| Compound | Space group | System | Functional | Remark | Result |
|---|---|---|---|---|---|
| Sr5Ge2Si | I4/mcm, tetragonal | silicon-site lead (Pb_Si), 1 in 4 | HSE | doubtful: it includes the strain energy of another functional's geometry | substitution energy -1.05 eV |
| ilmenite-type LiNbO3 | - | niobium-site tellurium (Te_Nb), 1 in 8 | r²SCAN | - | total magnetic moment per cell 1 Bohr magnetons; largest on-site spin moment 0.142 Bohr magnetons |
| NbMoS4 | - | molybdenum-site aluminum (Al_Mo) in a sheet, under +4% of biaxial strain in its plane, 25% Al | GGA-PBEsol | - | workfunction 6.10 eV |
| Y2Pt3Cu | P63/mmc | - | GGA-PBEsol | without LO-TO splitting | highest-frequency Γ mode without LO–TO splitting 257 cm^-1 |
| CsLaTe2 | R3m, rhombohedral | (11-20) surface, 11.7 Å film | SevenNet-0 (machine-learned potential) | - | surface energy 0.36 J m-2 |
| Ir5CuAl4 | P4/mmm, tetragonal | - | r²SCAN | - | calculated band gap 0.00 eV |
| TaMo3Se8 | Pmm2, orthorhombic | selenium-site chlorine (Cl_Se) (site 3 of 4), 1 in 16 | rev-vdW-DF2 | - | electronic DOS in a window of about ±0.4 eV centered on the Fermi energy 0.391 states/eV per atom |
| MgHfPt2As2 | I-42d, tetragonal | - | r²SCAN | - | electronic DOS in a window of about ±0.4 eV centered on the Fermi energy 0.071 states/eV per atom |
| Y2MnZrS6 | R3, rhombohedral | neutral zirconium-on-yttrium antisite (Zr_Y) (site 2 of 2), 30-atom cell | GGA-PBEsol | - | total magnetic moment per cell 14 Bohr magnetons; largest on-site spin moment 4.054 Bohr magnetons |
| Ge3STe2 | P1, triclinic | neutral missing tellurium atom (v_Te) (site 2 of 4), 48-atom cell, from the pure elements | GGA-PBEsol | - | E_form 1.32 eV |
| MnSb2S4 | P-1, triclinic | sulfur-site phosphorus (P_S) (site 4 of 4), 1 in 16 | PBEsol+SOC | not the ground state | total magnetic moment per cell 18.99 Bohr magnetons; largest on-site spin moment 4.215 Bohr magnetons; maximum absolute site-resolved orbital moment m_orb 0.006 Bohr magnetons |
| Y4InGa3Al8 | I4/mmm, tetragonal | - | LDA | doubtful: it includes the strain energy of another functional's geometry | mixing energy relative to YGaAl2 and YInAl2 in the P4/mmm structure 2.957 meV/atom |
| Cs2Li3Br5 | C2/m, monoclinic | (010) surface, 4.3 Å film | SOGGA | - | ionization energy 6.42 eV |
| SrGaTaO5 | C2/c, monoclinic | (110) surface, 10.4 Å film | N12-SX | - | ionization energy 6.83 eV |
| W4Mo4Cr | Fmmm, orthorhombic | (010) surface, 9.3 Å film | PET-OMat-S (machine-learned potential) | - | surface energy 3.21 J m-2 |
| PrCrO4 | I41/amd | (100) surface, 7.2 Å film | GGA-PBEsol | - | mean nearest-neighbour (NN) spacing 1.794 Å; slab thickness between the outermost nuclei 6.103 Å; shortest interatomic contact 1.652 Å |